First-principles data

* thortveitite-type zinc pyrovanadate, at 12 GPa: DFT (LDA) hole mass (harmonic mean over directions) 2.214 m_e